Computed values

Crystal & Space group & Case & Method & Remark & Result \\
\hline
m-hafnium oxide & - & carbon-for-oxygen substitution paired with a fluorine-for-oxygen substitution, q = +2, S = 1/2, 3-fold and 3-fold coordinated O sites with mean Hf–O distances of 2.08 and 2.08 Å, approximate C1 symmetry & DD-PBE0 on HSE06 geometries & - & summed spin population Σρ(C) 0.72 electrons; summed spin population Σρ(F) 0.01 electrons; summed spin population Σρ(Hf) 0.07 electrons; summed spin population Σρ(O) 0.20 electrons \\
α-quartz silica & P3$_2$21, No. 154 & carbon-for-silicon substitution paired with interstitial oxygen, defect charge -1, electron spin 1/2, point symmetry ~C1 & HSE06 & this charge is never the stable one & summed spin population Σρ(C) 0.00 electrons; summed spin population Σρ(O) 1.02 electrons; summed spin population Σρ(Si) -0.02 electrons \\